| crystal | symmetry | system | method | remark | result |
|---|---|---|---|---|---|
| Mg3Rh2Zn4 | C2/m | (100) surface, 8.3 Å film | DFT (r2SCAN) | - | surface energy γ 1.49 J m-2 |
| Sc₄Ru₃Fe (100) surface | #139 | slab thickness = 11.2 Å | hybrid DFT (HSE06) | doubtful: it includes the strain energy of another functional's geometry | surface energy γ 1.92 J m-2 |
| Pd₈InGa₂ (001) surface | #71 | slab thickness = 6.1 Å | hybrid DFT (HSE06) | - | E_vac − EF 4.86 eV |
| MnCr₂TeO₈ (010) surface | #65 | slab thickness = 9.6 Å | DFT (r2SCAN) | not the ground state | calculated band gap 0.00 eV |
| Ba5Nb4O15 | P-3m1 | Sn substituting for Nb (6-fold site), 1 in 4 | optB88-vdW | doubtful: the moment doesn't fit the electron count, so bands are partly filled on this k-mesh | net spin magnetization integrated over the cell 0.565 μB; highest spin magnetic moment among all atomic sites 0.117 μB |
| MnSnS₄ | #10 | two-dimensional (2D) nanosheet, 1L | hybrid DFT (HSE06) | - | net magnetic moment μ 0.50 Bohr magnetons per atom |
| zinc-blende BP | F-43m | Bi substituting for P, 1 in 27 | DFT (r2SCAN) | - | a 4.567 Å; ⟨d⟩ from the doped site to its 4 NNs 2.210 Å; relative change in mean atomic volume 2.315 % |
| Ni₈Al (001) surface | #139 | slab thickness = 7.0 Å | DFT (r2SCAN) | - | E_vac − EF 4.85 eV |
| CuInAl4O8 | F-43m | neutral Cu-on-Al antisite, 56-atom cell, from the pure elements | r2SCAN+D3(BJ) | - | formation enthalpy 5.23 eV |
| YScN₂ | #160 | neutral interstitial N (Nᵢ), cell size N_atoms = 48 | r2SCAN+D3(BJ) | - | net spin magnetization integrated over the cell 1 μB |
| V₅GaAl₂ | - | (100)-oriented film, thickness ≈ 9 Å, indexed as {110} in the underlying tetragonal cell | SCAN+rVV10 | - | near-Fermi-level density of states (DOS, window half-width ≈ 0.2 eV) 0.796 states/eV per atom |
| Sc6CN2 | C2/m | (100) surface, 20.6 Å film | DFT (LDA) | - | E_vac − EF 2.98 eV |
| SrMg₆La₅ | #12 | neutral Mg antisite on the La site (Mg_La) (site 3 of 3), 24 atoms per supercell, pure elements as reference | DFT (PBEsol) | - | formation enthalpy 0.53 eV |
| InSbSe₂ (101̄0) surface | #166 | slab thickness = 12.0 Å | HSE12s | - | IP 4.63 eV |
| Pt₄SSe₄Te₃ | #6 | neutral Pt antisite on the Se site (Pt_Se) (site 1 of 4), cell size N_atoms = 24 | rev-vdW-DF2 | - | near-Fermi-level density of states (DOS, window half-width ≈ 0.4 eV) 0.280 states/eV per atom |
| HfTaS₂Se₂ | #10 | two-dimensional (2D) nanosheet, 1L | DFT (LDA) | doubtful: it includes the strain energy of another functional's geometry | formation energy per atom -1.20 eV/atom |
| Zr2Ta3Si4 | P21/c | - | rMS-RPBEl | doubtful: it includes the strain energy of another functional's geometry | formation energy per atom -0.80 eV/atom |
| LiCO₂ | #14 | neutral vacant O site (Va_O) (site 2 of 2), cell size N_atoms = 32 | hybrid DFT (HSE06) | doubtful | calculated largest gap near EF 2.977 eV |
| TiCoAs | #62 | - | DFT (r2SCAN) | - | formation energy per atom -0.78 eV/atom |
| InGa₂AlP₄ | #1 | Si-for-P substitution (Si_P) (site 4 of 8), sublattice concentration 1/16 | DFT (r2SCAN) | - | a 3.903 Å; cell parameter along the b axis 6.961 Å; c-axis length 13.66 Å; ⟨d⟩ from the doped site to its 4 NNs 2.390 Å; relative change in mean atomic volume 0.468 % |
| ZrCuGa (112̄0) surface | #187 | slab thickness = 4.1 Å | hybrid DFT (HSE06) | - | E_vac − EF 4.11 eV |
| BaRuP | #129 | - | r2SCAN+SOC | - | near-Fermi-level density of states (DOS, window half-width ≈ 0.2 eV) 0.572 states/eV per atom |
| CsCaSbCl₆ | #149 | - | r2SCAN+SOC | - | effective mass of electrons 1.74 m_e |
| ScZnIn₂ | #123 | neutral B in an interstitial position (Bᵢ), 32 atoms per supercell, pure elements as reference | DFT (LDA) | doubtful: it includes the strain energy of another functional's geometry | formation enthalpy 1.20 eV |